Calculated properties

compound  symmetry  method  remark  highest Γ-point phonon frequency [cm^-1]
L12 MnPt3  Pm-3m, #221  r2SCAN+rVV10  without LO-TO splitting  212
Hg2Zn4Se3Te3  P3m1, #156  DFT (LDA)  without LO-TO splitting  258
In2SeS  P-6m2, #187  PBE+D3  without LO-TO splitting  274
Ni2AuAg  Pmm2, #25  EAM (force field)  without LO-TO splitting  223